We ran r2SCAN+rVV10 on tricarbonyl(trimethylenemethane)ruthenium adsorbed on OCH3-terminated α-cristobalite SiO2(101) (4.9 OCH3/nm²) (cell footprint 1.63 nm²) and found that its change in the cell's dipole moment on adsorption (positive if its positive end points outward) is -0.44 e Å, its zero-point correction to the adsorption energy is 0.02 eV and its harmonic entropy of adsorption (250 °C, 1 bar) is -171 J/(mol K).
We ran r2SCAN+rVV10 on bis(cyclopentadienyl)ruthenium adsorbed on Si(100)-(2×1), with one Cl on each dimer atom (1.18 nm² cell) and found that its change in the cell's dipole moment on adsorption (positive if its positive end points outward) is 0.15 e Å, its zero-point correction to the adsorption energy is 0.03 eV and its harmonic entropy of adsorption (250 °C, 1 bar) is -162 J/(mol K).
When H2 adsorbed on a full inhibitor layer of N,N-dimethylaniline (bound by PhNMe2 → C8H10N* + ½ H2; 2.2 per nm²) on clean TiN(100) (cell footprint 1.78 nm²) is calculated with r2SCAN+rVV10, the change in the cell's dipole moment on adsorption (positive if its positive end points outward) is -0.01 e Å, the change in work function on adsorption is 0.01 eV, the zero-point correction to the adsorption energy is 0.05 eV and the harmonic entropy of adsorption (250 °C, 1 bar) is -70 J/(mol K).
When tetrakis(dimethylamido)hafnium adsorbed on β-Si3N4(0001) with 6.0 Cl and 6.0 NH per nm² (1.50 nm² cell) is calculated with r2SCAN+rVV10, the change in the cell's dipole moment on adsorption (positive if its positive end points outward) is 0.06 e Å, the zero-point correction to the adsorption energy is 0.03 eV and the harmonic entropy of adsorption (250 °C, 1 bar) is -215 J/(mol K).